{"formula": "CaSbS2F", "sg": "Pca21", "xc": "r2SCAN+rVV10", "cell volume per atom [A^3/atom]": 20.9}
{"formula": "Te2 Y1", "sg": "C2/m, #12", "xc": "r²SCAN", "magnetic moment per atom [Bohr magnetons per atom]": 0.00}
{"formula": "Sb2 Se6 Zn3", "sg": "I-43m, #217", "case": "temperature: 900, bands: hse06, carriers: electrons, doping: 19", "xc": "strained cells' stresses (r2SCAN)", "longitudinal elastic constant cl (input to AMSET) [GPa]": 44}
{"formula": "B1 Be1 Hf2", "sg": "Amm2, #38", "xc": "r²SCAN", "ρ [g/cm^3]": 11.08, "energy relative to the most stable decomposition products [meV atom⁻¹]": 39, "E_coh [eV/atom]": 6.14, "DOS at EF [per eV per atom]": 0.51}
{"formula": "Hg1 Se3 Zn2", "sg": "Imm2, #44", "case": "bands: hse06, direction: fastest, kelvin: 300, field: 100, length: 50", "xc": "ensemble Monte Carlo (on r2SCAN's valleys corrected by HSE06)", "mean electron velocity over the first 50 nm of travel (E = 100 kV/cm) [10⁷ cm/s]": 4.00, "longitudinal electron mobility (∥ E, Monte Carlo) [cm²/(V s)]": 1100}
{"formula": "Al6 Be5 O14", "sg": "P1, #1", "xc": "r²SCAN", "modulus of rigidity [GPa]": 111, "elastic modulus [GPa]": 268}
{"formula": "Cu1 Na2 O4 Ti1", "sg": "C2/m, #12", "xc": "a learned potential, harmonic, on a structure that the potential relaxed and DFT didn't", "minimum optical mode frequency at Γ from a machine-learning force field (MLFF, imaginary modes negative) [cm-1]": -137, "highest Γ-point phonon frequency without LO-TO splitting (machine-learning potential) [cm-1]": 643, "lowest cell-doubling zone-boundary phonon frequency (MLIP, imaginary modes shown as negative) [cm-1]": -133, "imaginary soft-mode frequency from an ML potential (most negative value, 0 if none) [cm-1]": -137, "maximum phonon frequency (machine-learning potential) [cm-1]": 718}
{"formula": "Al1 As1 Se1 Zn1", "sg": "P-3m1, #164", "xc": "r2SCAN+rVV10", "cell volume per atom [A^3/atom]": 23.1}